Calculated properties

Calculations on a phosphorus–vacancy defect pair (P_Si–V_C) in 4H-silicon carbide (4H polytype, charge 0, spin 1/2, on the quasi-cubic site of C and the quasi-cubic site of Si, about Cs symmetry, nucleus: C with 4 Si at 1.88 to 1.91 Å, 4.76 Å from the atom with the most spin, mean of 2 alike) with DD-PBE0 on HSE06 geometries yield an A_iso(¹³C) of 33.8 MHz, an anisotropic ¹³C HFC A_aniso (A∥ = A_iso + 2A_aniso) of 4.15 MHz and a Voronoi spin population of the atom of 0.045 electrons.

With DFT-HSE06, we obtain for a nitrogen–vacancy defect pair (N_C–V_C) in diamond (carbon) (charge -1, spin 1, about C3v symmetry, nucleus: C with 4 C at 1.54 to 1.56 Å, 2.45 Å from the atom with the most spin, mean of 6 alike) an A_iso(¹³C) of 14.7 MHz, an anisotropic ¹³C HFC A_aniso (A∥ = A_iso + 2A_aniso) of 1.91 MHz, a Voronoi spin population of the atom of 0.029 electrons, an atomic s spin population ρs (PAW sphere) of 0.004 electrons and a p-projected spin magnetization within the atom's PAW sphere of 0.018 electrons.